First-principles data

Q: What does r²SCAN+rVV10 give for Sr3Pd2Sb4 (C2/m)?
A: The interband ε2 (0.5 eV) is 8.6, the interband ε2 (0.75 eV) is 6.7, the interband ε2 (1 eV) is 6.4, the interband ε2 (1.25 eV) is 6.9, the interband ε2 (1.5 eV) is 11 and the interband ε2 (2 eV) is 17.

Task: estimate the r²SCAN shifted to the HSE06 gap result for ScSnTaO6 (P42nm).
Answer: onset of direct absorption at 1 per μm 5.05 eV, computed onset above band gap 0.83 eV, onset of direct absorption at 10 per μm 5.70 eV, direct absorption at 589 nm 0.00 per μm and efficiency of an ideal solar cell 0.5 μm thick by direct absorption 0.0 %

Q: What does DFT-r2SCAN give for SrPdCu4 (P-6m2)?
A: The shear modulus is 39.6 GPa, the Young's modulus is 105 GPa, the Poisson ratio is 0.33, the density is 7.66 g/cm³, the hydrostatic bulk modulus is 98.8 GPa and the universal anisotropy index is 0.15.

Q: What does DFT-r2SCAN give for Ra2LaRuO6 (Fm-3m)?
A: The volume is 16 Å³/atom.

Q: What does DFT-r2SCAN give for Mg3NbRh4 (I4/mmm)?
A: The mean Bader charge (Mg) is 1.59 e, the mean Bader charge (Nb) is 1.34 e and the mean Bader charge (Rh) is -1.53 e.

Task: estimate the DFT-r2SCAN result for HfTa2Mo (P4/mmm).
Answer: interband ε2 (0.5 eV) 57, interband ε2 (0.75 eV) 44, interband ε2 (1 eV) 24, interband ε2 (1.25 eV) 16, interband ε2 (1.5 eV) 17 and interband ε2 (2 eV) 23

Task: estimate the DFT-r2SCAN result for TlAg2GaS4 (I-4).
Answer: volume 24 Å³/atom

Task: estimate the DFT-r2SCAN result for CeThN2Te (I4mm).
Answer: formation energy -1.9 eV/atom